dissociation of adsorbed N2H4 into 2 adsorbed NH2 on Rh(111) at a F precoverage of 11.9 nm⁻², cell cross-section 1.01 nm^2 by r2SCAN+rVV10//rev-vdW-DF2 (remark: the same calculation in rev-vdW-DF2 missed its lab check on clean surfaces' barriers; the slab's lower magnetic state isn't used) -> activation barrier relative to the adsorbed reactant 2.26 eV, ΔETS relative to the clean surface (gas-phase reference for both) 0.02 eV